Simulation summary

grossite calcium dialuminate by Slack's formula on r2SCAN's elastic constants => κ_lat at 300 K from Slack's equation 3.3 W/(m·K)
CuGaGeSiAsP3 (P1), (01-1) surface by r²SCAN => E_surf 0.90 J m⁻²
hexagonal lanthanum indate (P6₃cm) by HSE => calculated minimum vertical gap between the valence and conduction bands 3.81 eV, ρ 6.43 g cm⁻³
WC-type zirconium monosulfide by r2SCAN+rVV10 => ρ 5.76 g cm⁻³, energy above the lowest-energy combination of other phases -209 meV atom⁻¹, atomization energy per atom 6.43 eV per atom, Fermi-level density of states 0.07 per eV per atom
cubic iron mononitride (1 1 1) surface (F4̄3m) by r²SCAN (remark: may be polar) => E_surf 1.68 J m⁻²
rhombohedral Mg₃Zr₄NbN₈ (R3̄m) by r2SCAN, for the best-conducting or the mean polarisation => ħω_p of the lowest plasmon (most conductive polarisation or polarisation average) 2.06 eV
Sn4Bi3 (I-43d), (110) surface by r2SCAN+rVV10 => workfunction 4.22 eV
cubic Y₃InB (Pm3̄m), ISPIN = 1 by r²SCAN => ρ 5.06 g cm⁻³, atomization energy per atom 4.59 eV per atom, Fermi-level density of states 0.964 per eV per atom
tetragonal Sr₇Mn₄O₁₅ (I4/mmm) by r2SCAN+U (remark: without scattering by spins) => orientation-averaged κph at 300 K with all elements monoisotopic (Boltzmann transport, r2SCAN with a Hubbard U correction) 6.36 W/(m·K)
Hf5Zr2N2 (C2/m) by r²SCAN => net magnetization 0.00 Bohr magnetons per atom
tungstenite (tungsten disulfide) (P6₃/mmc) by r2SCAN+rVV10 => mean linear thermal expansion coefficient at 300 K within the full quasi-harmonic approximation (r2SCAN) 6.4 10⁻⁶/K, r²SCAN fraction of the positive part of CTE(300 K) compensated by modes with γi < 0 0.00 %, lowest linear thermal expansion coefficient in any direction at 300 K (r2SCAN) 5.5 10⁻⁶/K, maximum coefficient of linear thermal expansion in any direction at 300 K (r2SCAN) 7.4 10⁻⁶/K
tetragonal ZnBeSe₂ (P4̄m2), temperature: 300 by r²SCAN => largest principal value of the r2SCAN BTE lattice thermal conductivity tensor at 300 K 24.49 W/(m·K), mean κ_lat at 300 K with no phonon–isotope scattering (r2SCAN phonon BTE) 24.75 W/(m·K), τ_4ph⁻¹/τ_tot⁻¹ for heat-carrying modes (r2SCAN-BTE, T = 300 K) 8.6 %, phonon mean free path at 50% cumulative lattice thermal conductivity at 300 K (BTE, r2SCAN) 112.5 nm, r2SCAN phonon thermal conductivity in the a direction at 300 K from Boltzmann transport theory 24.49 W/(m·K), phonon thermal conductivity along b at 300 K from r²SCAN Boltzmann transport calculations 24.49 W/(m·K)
HgZn2Be7Te10 (C2) by r2SCAN+rVV10 => net magnetization 0.00 Bohr magnetons per atom
orthorhombic Hf₂BeB (Amm2) by r²SCAN => ρ 11.08 g cm⁻³, energy above the lowest-energy combination of other phases 39 meV atom⁻¹, atomization energy per atom 6.14 eV per atom, Fermi-level density of states 0.51 per eV per atom
trigonal YHfONTe (011̄3) surface (P3̄m1) by r²SCAN => E_surf 0.75 J m⁻²
orthorhombic Cs₅SnAs₂P (Pnma) by r2SCAN+rVV10 => ρ 4.49 g cm⁻³, energy above the lowest-energy combination of other phases 3 meV atom⁻¹, atomization energy per atom 2.47 eV per atom
cubic MgAu₃ (Pm3̄m), wavelength: 633, thickness: 10 by r²SCAN => yellowness (b*) 9, CIELAB chroma 11, flat-surface solar absorptance 21 %, daylight transmittance at a film thickness of 10 nm 42 %, hyperbolic bandwidth 0.00 eV, polarised reflectance contrast ΔR at 633 nm 0 points
CuAl (Pm-3m) by r2SCAN+rVV10 => net magnetization 0.00 Bohr magnetons per atom
trigonal ZnAl₂Se₃ (P3m1) by an independent-particle absorption spectrum (r2SCAN, shifted to HSE06's gap) => calculated optical absorption edge minus bandgap 0.61 eV, Δn(589 nm) 0.239, 589 nm refractive index 2.82
Pb2AsS (R-3m) by r2SCAN+rVV10, from the Fermi surface => direction-averaged plasma frequency 5.12 eV
MgBe3Te4 (P-4m2) by G0W0 with spin-orbit coupling => calculated bandgap energy 3.07 eV
Fe8O9 (P-1) by Boltzmann equation in r2SCAN+U => mean phonon Γ/ω at 300 K (r2SCAN+U BTE) 3.72 %
Ag2BeSnS4 (I-4) by r²SCAN => volume 21.2 A^3/atom
rhombohedral Fe₂F₉ (R32) by r2SCAN+U (remark: the magnetic order is undecided) => largest atom-resolved magnetic moment 4.09 μB, net magnetization 0.62 T, energy of the lowest non-ferromagnetic order relative to the ferromagnetic state 0.0 meV per magnetic atom
monoclinic YSb₃Se₆ (0 1 2) surface (P2₁/c) by r²SCAN (remark: may be polar) => E_surf 0.28 J m⁻²
skutterudite rhodium triantimonide by r²SCAN => ρ 7.71 g cm⁻³, energy above the lowest-energy combination of other phases -65 meV atom⁻¹, atomization energy per atom 3.71 eV per atom, Fermi-level density of states 0.003 per eV per atom [measured: density = 7.96 g/cm³ (X-ray density)]
hexagonal V₄Au₅N₃ (P6̄m2) by r²SCAN => largest atom-resolved magnetic moment 1.01 μB, net magnetization 0.00 T, magnitude of the spin polarisation P at the Fermi energy 0.00 %, energy of the lowest non-ferromagnetic order relative to the ferromagnetic state -55 meV per magnetic atom
tetragonal cadmium silicon arsenide (P4̄2c), start: r²SCAN, carriers: holes by G0W0 from r2SCAN, with spin-orbit coupling where it matters, averaged at 300 K, over all directions => average hole effective mass (G0W0) 0.28 m_0
Ti₂SiC MAX phase (101̄0) surface by r²SCAN => workfunction 4.11 eV
α-divanadium carbide by r²SCAN => elastic shear modulus 125 GPa, modulus of elasticity in tension 324 GPa
tetragonal LiAl₂PS₂ (I4̄m2) by DD-RSH-CAM => calculated bandgap energy 3.80 eV
cubic TlBi₃ (Pm3̄m) by r2SCAN+rVV10 => volume 30.8 A^3/atom